First-principles data

r²SCAN+rVV10 predicts that vanadium manganese selenide (VMnSe5) in #11 has an average distance from the V site to its 8 nearest neighbors of 2.613 Å.
DFT-r2SCAN predicts that V9Nb2 in C2/m has an average distance from the V site to its 8 nearest neighbors of 2.637 Å.